Simulation summary

Calculations on a film of HfSi2(010) on BaSe(100) with r2SCAN+rVV10 with HSE06 band edges (remark: this method failed a lab check: a barrier's change between two metals on one substrate) yield an electron barrier height of 0.26 eV and a hole barrier height of 2.41 eV.
With r2SCAN+rVV10, we obtain for tetragonal BaTiO3(100) covered by CuSe2(101) (remark: this method failed a lab check: work of separation) a W_sep of 0.53 J/m².
With r2SCAN+rVV10 with HSE06 band edges, we obtain for Pm-3m ScAl3(110) on I-42d CdSnP2(110) (remark: this method failed a lab check: a barrier's change between two metals on one substrate) an electron barrier height of 0.20 eV and a hole barrier height of 1.00 eV.
Calculations on a film of largely disordered Mg3Pt on HfO2, interfacial oxygen 2 nm⁻² with r2SCAN with HSE06 band edges (remark: a learned potential made the glass; doubtful) yield a hole barrier height of 4.524 eV.